Computed values

crystal, symmetry, system, theory, remark, ⁶⁹Ga quadrupole coupling constant [MHz], N↑ − N↓ in the atom's Voronoi cell [electrons]
wurtzite GaN, "P6₃mc, hexagonal", "Zn_{Ga} center, charge 0, spin 1/2, about Cs symmetry, nucleus: Ga with 4 N at 1.92 to 1.96 Å, 3.28 Å from the atom with the most spin", DD-PBE0 on HSE06 geometries, -, -7.42, 0.000
beta-Ga₂O₃, -, "As_{O} center, charge +2, spin 1/2, on the O site with 3 Ga at a mean 1.91 Å, about C1 symmetry, nucleus: Ga with 4 O at 1.82 to 1.89 Å, 3.06 Å from the atom with the most spin", PBEsol on HSE06 geometries, this charge is never the stable one, 14.9, 0.005